BLYP gives a (100) slab of tetragonal Hf₂Rh₂In (P4/mbm) (d_slab = 11.3 Å) a work function of 3.1 eV.
mBEEF gives a tantalum-for-bismuth substitution (TaBi) in rhombohedral BiFeO₃ (R3c) (sublattice concentration 1/8) a net spin moment of the cell of 2 μB and a largest spin moment on one atom of 3.994 μB.